[r2SCAN+U] LaFe2Si2O8 [P1]: net magnetic moment = 0.00 μB/atom
[DFT-PBE] GdMgN2 [R-3m]: formation energy = -0.81 eV/atom
[r2SCAN+rVV10] KTcF6 [R-3]: formation energy = -2.63 eV/atom
[DFT (r2SCAN)] Zr2Fe3Zn [P63/mmc]: volume = 15.1 Å³/atom
[r2SCAN+U] K2NiIrO6 [C2/m]: largest atomic moment = 0.89 μB, magnetisation = 0.00 T, lead of parallel spins over the best other order = -109 meV per magnetic atom
[DFT (r2SCAN)] LuAuP [P6_3/mmc]: density = 11.41 g/cm³, cohesive energy = 4.67 eV/atom, states at Fermi level = 0.048 per eV per atom
[HSEsol] Li2CdGeSe4 [Pmn2_1]: net magnetic moment = 0.00 μB/atom
[r2SCAN+rVV10] Zn2NI [Pnma]: density = 5.78 g/cm³, energy above competing phases = -60 meV/atom, cohesive energy = 2.76 eV/atom